2H β-gallium selenide by HSE06+D3 → a 3.762 Å, length of lattice vector c 16.35 Å, D_calc 4.930 g/cm3, mean distance to the closest neighbouring atom 2.454 Å, smallest first-neighbour distance of gallium 2.449 Å, longest Ga–neighbour distance in the first coordination sphere 2.458 Å [lab value: a = 3.755 Å (β (GaS type), β assignment uncertain), density 5.03 g/cm³ (hexagonal)]
BaZrPd2Sb2 (P-3m1), +3% biaxial strain in the (0001) plane by DFT (r2SCAN) → a 4.718 Å, length of lattice vector c 8.024 Å, D_calc 7.351 g/cm3, mean distance to the closest neighbouring atom 2.946 Å, smallest first-neighbour distance of antimony 2.796 Å, longest Sb–neighbour distance in the first coordination sphere 3.549 Å